Simulation summary

Q: What does r²SCAN+rVV10 with HSE06 band edges give for the GaAs(110)/KCl(100) interface?
A: The valence offset (film less substrate) is 2.96 eV and the conduction offset (film less substrate) is -2.33 eV.